First-principles data

Task: estimate the HSE06 hybrid DFT result for PbAgAsS4 in I-4.
Answer: calculated E_g^dir 2.591 eV

Q: What does DD-RSH-CAM give for Ag₃SO₄F in P4̄3m (ε_biax = -3.6% in the (001) plane)?
A: The calculated E_g^dir is 5.660 eV.

Task: estimate the r²SCAN+D3(BJ) result for TiP₂O₆F₂ in P3̄ (external pressure of 1.5 GPa).
Answer: calculated E_g^dir 3.733 eV

Q: What does RS-DDH give for CH₇F₅N₆O₂S in P1̄ (external pressure of 2 GPa)?
A: The calculated E_g^dir is 6.893 eV.